Computed values

HISS predicts that a Cd substitutional on Ga adjacent to a missing N atom (Cd_{Ga}–V_{N}) in alpha-GaN (net spin moment: 1 μB for charge +1, 0 μB for charge 0) (remark: one charge is never the lowest (negative U)) has a mass-weighted displacement ΔQ between the charge states (+1/0) of 3.69 amu^½ Å and a largest displacement of an atom between the charge states (+1/0) of 0.22 Å.
HISS predicts that S on O's site in monoclinic HfO2 (P21/c) (on the O site with 3 Hf neighbours at a mean 2.08 Å, net spin 0 μB at charge +6 and 1 μB at charge +5, in a metastable form at charge +6) (remark: it has rearranged away from the named sites; the same atoms are lower as another defect; one charge is never the lowest (negative U); an unsure charge correction) has a mass-weighted displacement ΔQ between the charge states (+6/+5) of 5.90 amu^½ Å and a largest displacement of an atom between the charge states (+6/+5) of 0.78 Å.
r2SCAN meta-GGA gives a Re substitutional on Si (Re_{Si}) in quartz (O2Si) (P3221) (total spin moment of 1 μB in the 0 charge state and 2 μB in the -1 charge state, with a metastable structure in the -1 charge state) a mass-weighted displacement ΔQ between the charge states (0/-1) of 2.96 amu^½ Å and a largest displacement of an atom between the charge states (0/-1) of 0.32 Å.
HISS gives interstitial Si in beta-Si3N4 (P63/m) (net spin 1 μB at charge -3 and 0 μB at charge -4, in a metastable form at charge -4) (remark: an unsure charge correction) a mass-weighted displacement ΔQ between the charge states (-3/-4) of 0.93 amu^½ Å and a largest displacement of an atom between the charge states (-3/-4) of 0.06 Å.
HSE06 hybrid DFT predicts that Ga on Si's site next to a vacancy of Si in diamond cubic Si (Fd-3m) (net spin 0 μB at charge +1 and 1 μB at charge 0) has a mass-weighted displacement ΔQ between the charge states (+1/0) of 3.11 amu^½ Å and a largest displacement of an atom between the charge states (+1/0) of 0.31 Å.
HSE06 hybrid DFT predicts that an As substitutional on Si adjacent to a missing C atom (As_{Si}–V_{C}) in 4H-CSi (hk configuration, Si(h) and C(k) sites, total magnetic moment 1 μ_B for q = 0 and 0 μ_B for q = -1) has a mass-weighted displacement ΔQ between the charge states (0/-1) of 2.31 amu^½ Å and a largest displacement of an atom between the charge states (0/-1) of 0.30 Å.